First-principles data

Q: What does ωB97M-V/SMD//B3LYP-D4 give for the initial intermediate in aqueous-phase In–As bond breaking by HF in the In(OH)2(H2O)–AsH2 cluster model of InAs (no further explicit waters, etchant at 1 mol/L, a path on which the metal first binds the new group; at this point: with the bond whole and no new group other than water on the metal)?
A: The WBI of the In–As bond to the leaving group is 0.62, the IAO partial charge of the central In is 1.50 e and the IAO partial charge of the leaving arsenic atom is 0.34 e.